With r²SCAN, we obtain for Co2PtCu2 (Cmmm) (remark: the magnetic order is undecided) a net magnetic moment μ of 0.00 μB per atom.
With r²SCAN, we obtain for tetragonal RuRe2O6 (P4_2/mnm, tetragonal) a max. atomic moment of 0.40 μB, a J_s of 0.00 T, a magnitude of the spin polarisation P at the Fermi energy of 0.00 % and an E(lowest non-FM order) − E(FM) of -16 meV per magnetic atom.
With r²SCAN, we obtain for the (201) face of tetragonal Sr2ScCrAsO3 (P4/nmm, tetragonal) (remark: perhaps lowered by a distortion) a surface energy per unit area of 1.04 J m⁻².
With r2SCAN+rVV10, we obtain for orthorhombic AlCrO4F (P2_12_12_1, orthorhombic) a computed minimum direct energy gap of 2.84 eV.
Calculations on cubic UNb3 (Fm-3m, cubic) with r²SCAN yield a net magnetic moment μ of 0.00 μB per atom.
Calculations on hexagonal Al5B12 (P6/mmm, hexagonal) with r²SCAN yield a ΔH_f of -0.05 eV atom⁻¹.
Calculations on triclinic CoZnB (P-1, triclinic) with r²SCAN yield a ΔH_f of -0.16 eV atom⁻¹.
Calculations on CoTa2O7 (P-1) with HSE06+D3 yield a net magnetic moment μ of 0.00 μB per atom.
Calculations on monoclinic CuMgAlTe3 (P2_1/c, monoclinic) with r2SCAN+rVV10 yield a ρ of 5.05 g/cm3, an E_compound − E_competing phases of 81 meV/atom and an atomization energy per atom of 3.39 eV atom⁻¹.
With GGA-PBEsol, we obtain for hexagonal Cr8IrC7 (P-6m2, hexagonal) a ρ of 8.31 g/cm3, an E_compound − E_competing phases of 32 meV/atom and a density of states at the Fermi level of 0.34 per eV per atom.
Calculations on Ta2MoN5 (P2/c) with r²SCAN yield a net magnetic moment μ of 0.00 μB per atom.
With HSE06, we obtain for tetragonal SrHgSb2O7 (P4_122, tetragonal) a computed minimum direct energy gap of 2.21 eV, a ρ of 7.42 g/cm3 and an E_compound − E_competing phases of 21 meV/atom.